Calculations on KRbSiF$_{2}$Cl$_{4}$ (Cm, monoclinic) with WC yield a cell volume per atom of 23.4 Å³ per atom.
With PBEsol, we obtain for ordered MgSn$_{0.75}$Ge$_{0.25}$N$_{2}$ (P1, triclinic) a cell volume per atom of 13.4 Å³ per atom.
With PBEsol, we obtain for LaRuAs2 (R-3m) a cell volume per atom of 19.6 Å³ per atom.
With PBEsol, we obtain for La$_{2}$AgNiSb$_{2}$ (P$\bar{6}$m2, hexagonal) a cell volume per atom of 24.6 Å³ per atom.